## tetragonal Nb3Mo5 (P-4m2)
HSE06 results
calculated E_g: 0.00 eV

## trigonal Cu3Sc3SeS5 (P31m)
optB88-vdW results
remark: doubtful: it includes the strain energy of another functional's geometry
E_form: -1.27 eV per atom

## cubic TiCuAl2 (Fm-3m)
PET-OMat-S (machine-learned potential) results
Hill-averaged shear modulus G_H: 28.72 GPa
E_VRH: 79.31 GPa
C11: 130.2 GPa
C12: 100.9 GPa
C44: 44.99 GPa
Hill-averaged Poisson ratio: 0.381

## Pt7Ni2 (P-31m)
LDA results
density of states within about 0.2 eV of the Fermi energy: 1.706 states/eV per atom
spin polarization around the Fermi energy: -39.44 %
maximum spin magnetic moment on a single atom: 0.840 Bohr magnetons

## CoC2N2SeS (Cm)
rVV10 results
remark: doubtful; without LO-TO splitting
top zone-centre optical mode: 2111 1/cm

## SrPt5 (P6/mmm)
PBEsol results
density of states within about 0.2 eV of the Fermi energy: 0.595 states/eV per atom

## hexagonal Ti4GaSiN2 (P-6m2)
r2SCAN results
E_form: -1.32 eV per atom

## rhombohedral ZnCAs2 (R-3m)
HSE06 results
calculated E_g: 0.00 eV

## YIn2BiSeS3 (Pm)
M11 results
remark: doubtful: the cells may differ in a second way, such as a distortion that only some of them made, so their differences needn't come from the stated change
calculated E_g: 5.72 eV

## tetragonal calcium diazenide (I4/mmm)
r²SCAN+rVV10 results
volume: 12.6 Å³/atom

## L12 Pt3Al, +1.6% biaxial strain in the (110) plane
LDA results
density of states within about 0.2 eV of the Fermi energy: 0.669 states/eV per atom
⟨v_F⟩: 3.923 10⁵ m/s
strain energy: 10.88 meV/atom
direction-averaged in-plane stress σ_ip (positive for tension): 7.525 GPa

## orthorhombic VW2MoSi8 (Pmmm)
PBEsol results
density of states within about 0.4 eV of the Fermi energy: 0.256 states/eV per atom
Hill-averaged shear modulus G_H: 173.1 GPa
E_VRH: 410.2 GPa
Hill-averaged Poisson ratio: 0.185
longitudinal sound speed in the polycrystalline material: 7.579 km s⁻¹
shear sound speed (polycrystalline): 4.713 km s⁻¹